Calculated properties

HSE06@PBE gives InGaS2 (Pmn2_1, No. 31) a calculated electronic band gap of 2.11 eV.

HSEsol predicts that the (11-20) facet of SnPbSTe (R3m, No. 160) (8.8 Å film) has a calculated electronic band gap of 1.41 eV.

PBE gives the (11-20) surface of CdZnNF (P3m1) (6.8 Å film) a calculated electronic band gap of 0.17 eV.

HSE06@PBE gives the (11-20) facet of Cd2PI (R3m, No. 160) (4.3 Å film) a calculated electronic band gap of 3.02 eV.